ZrIrPdGa (F4̄3m, cubic) was studied in r2SCAN, where its ratio of absorption cross-section to particle volume for a small sphere suspended in water at wavelengths of 400 to 700 nm equals 12 μm²/μm³ and its ratio of absorption cross-section to particle volume for a small sphere suspended in water at wavelengths of 700 to 1350 nm equals 8.3 μm²/μm³.